Simulation summary

Crystal  Case  Functional  Mean distance to the closest neighbouring atom [Å]  Thickness between the outermost atoms [Å]  Smallest first-neighbour distance of silicon [Å]  Distance from Si to its farthest first-shell neighbor [Å]
ordered SiAs0.5P0.5  free-standing 2D crystal, biaxially strained in plane by -1%  DFT-PBE  2.305  4.835  2.265  2.426